r²SCAN run on Sc4PdAu2Ga [R-3m], neutral Pd-on-Sc antisite (14-fold site), 32-atom cell, from the pure elements finished: formation energy = 0.31 eV
HSE06 run on SrIr2Si2 [I4/mmm], neutral silicon monovacancy, 45-atom cell, from the pure elements (remark: doubtful: it includes the strain energy of another functional's geometry) finished: formation energy = 3.63 eV